crystal; symmetry; system; method; shortest Ga–O separation, defect charge 0 [Å]; gallium displacement from the lattice site in the 0 charge state [Å]
rhombohedral LaAlO3; R-3c; Ga substitutional on Al (Ga_Al); DD-RSH-CAM; 1.95; 0.00